Calculated properties

triclinic Cu3As2O8 in P-1, uniaxial [100] strain of -1.5%; PBEsol+DMFT (remark: not the ground state); maximum PM-phase persistent d-shell moment: 0.896 μ_B; maximum instantaneous local moment of a d shell: 0.957 μ_B
orthorhombic TaRhCoPt in Pmmm; PBEsol+DMFT; maximum PM-phase persistent d-shell moment: 0.384 μ_B; maximum instantaneous local moment of a d shell: 1.488 μ_B; quasiparticle mass renormalisation: 1.474
orthorhombic Y3Co4As4 in Immm; PBEsol+DMFT; maximum PM-phase persistent d-shell moment: 0.293 μ_B; maximum instantaneous local moment of a d shell: 1.433 μ_B; quasiparticle mass renormalisation: 1.422
triclinic Mg2CuAs2O8 in P-1; PBEsol+DMFT; maximum PM-phase persistent d-shell moment: 0.856 μ_B; maximum instantaneous local moment of a d shell: 0.938 μ_B